Calculated properties

| crystal | space group | system | method | remark | result |
|---|---|---|---|---|---|
| hexagonal MnNiGe | P63/mmc | - | optB86b-vdW | - | V/N 12.4 Å^3/atom |
| Ru2Co2Zn2SiGe | P-4m2 | 1 + 1 superlattice | DFT (LDA) | - | average DOS within approximately ±0.4 eV of the Fermi level 0.457 states/eV per atom |
| tungsten disulphide | - | ultrathin sheet, two layers, turned 180°, S over W | LAK | - | valence band maximum below the vacuum level 5.43 eV |
| orthorhombic WTiIr2 | Pmm2 | - | DFT-PBEsol | - | ΔE_f -0.51 eV per atom |
| orthorhombic NbWCN | Pmm2 | - | DFT-PBEsol | - | V/N 10.5 Å^3/atom |
| HgMgSeTe | Pmm2 | - | PBE+D3(BJ) | doubtful: it includes the strain energy of another functional's geometry | ΔE_f -0.51 eV per atom |
| monoclinic ordered Mo0.5W0.5SSe0.75Te0.25 | Pm | 1 + 1 superlattice | r²SCAN+D3(BJ) | - | V/N 19.8 Å^3/atom |
| trigonal ordered Rb0.25Na0.25Li0.5Se | P-3m1 | 2 + 2 superlattice | PBE+D3(BJ) | doubtful: it includes the strain energy of another functional's geometry | ΔE_f -0.72 eV per atom |